Simulation summary

| formula | space group | theory | average volume per atom [A^3/atom] |
|---|---|---|---|
| CdAlAsTe | R3m | SevenNet-l3i5 (machine-learned potential) | 29.0 |